compound; space group; functional; remark; result
LuWO4Cl; C2/m; r2SCAN+SOC; -; SOC-corrected r2SCAN band gap 3.59 eV
SrZn2GaSi; Imm2; r²SCAN; metallic, and in good metals electrons carry most of the heat; "Pugh's ratio B/G 1.36; speed of longitudinal sound waves 4.84 km/s; v_t 2.95 km/s; Debye sound velocity v_D 3.26 km/s; Debye temperature (Θ_D) 361 K; glass limit of κ_lat 0.83 W/(m·K)"
Sr2Mg16Al; R3m; r²SCAN; -; calculated energy gap 0.00 eV
NiPd2Pt; P4/mmm; r²SCAN; -; ΔE_f -0.03 eV atom⁻¹